First-principles data

r²SCAN run on BGa2P3 in P3m1, no. 156, (11-20) surface, d_slab = 7.3 Å finished: electron affinity = 4.40 eV
PBEsol run on BiGaO6Te in P312, no. 149, (11-20) surface, d_slab = 5.2 Å finished: electron affinity = 5.13 eV